intermetallic ScTi₁₆Fe₁₅ in Fm3̄m, #225; r2SCAN meta-GGA; net moment 0.16 μB per atom